Computed values

BaSrAu3 (Amm2, No. 38), at p = 6 GPa / r2SCAN meta-GGA / longest distance from Au to its first shell of neighbours 3.338 Å / change in volume -10.49 %
La2YIn3S6 (C2/m) / SevenNet-0 (machine-learned potential) / lowest optical phonon at the zone centre (negative if imaginary) 25.95 cm⁻¹
FeCoC (P2/m, No. 10), parallel spins / HSE06 hybrid DFT / largest spin moment on one atom 2.593 μB
SiP2O6F2 (P-3, No. 147) / r2SCAN+D3(BJ) (remark: doubtful) / hole mass (harmonic mean over directions) 2.622 m_e
Hf2SnGeO8 (Cmmm, No. 65) / HSE06 hybrid DFT (remark: doubtful: it includes the strain energy of another functional's geometry) / formation energy -2.69 eV per atom
LaFe4Al8 (I4/mmm, No. 139), at p = 5 GPa / DFT (PBEsol) / density of states within about 0.4 eV of the Fermi level 0.619 states/eV per atom / spin polarisation near the Fermi level -26.24 % / shear modulus (Hill average) 96.51 GPa / Young's modulus (Hill average) 237.1 GPa / elastic constant C11 310.8 GPa / elastic constant C12 55.02 GPa
BaMgBiTaO6 (F-43m) / HSE06 hybrid DFT / density 8.353 g/cm³ / mean distance to the nearest neighbour 2.151 Å / lattice constant a 8.015 Å / mean distance from the Bi site to its 12 nearest neighbours 2.834 Å
Co4Pd3Ni3 (P3m1, No. 156), +2% strain applied along the [11-20] axis / DFT (PBEsol) / volume 12.0 Å³ per atom
Rh6PtCu (C2/m, No. 12), at the lattice parameters of Rh6NiCu / r2SCAN meta-GGA / mean distance to the nearest neighbour 2.609 Å / mean distance from the Pt site to its 12 nearest neighbours 2.667 Å
WPt5 (P4/mmm, No. 123), at p = 4 GPa / PET-OMat-S (machine-learned potential) / volume 15.4 Å³ per atom
Cu4Al3 (C2/m, No. 12) / r2SCAN meta-GGA / shortest distance from Cu to another atom 2.502 Å
BaGe3O4 (P-62c, No. 190) / DFT (PBEsol) / bulk modulus 44 GPa
Ti4CoCu8Al3 (P4/mmm, No. 123) / r2SCAN meta-GGA (remark: doubtful) / volume 13.4 Å³ per atom
Li2MnCl4 (I-4, No. 82) / HSE06 hybrid DFT / formation energy -1.77 eV per atom
CsSe3Cl (R3m, No. 160) / HSE06@PBE / calculated smallest direct gap 2.134 eV
Re3Cr2 (P4/mmm) / HSE06 hybrid DFT / calculated band gap 0.00 eV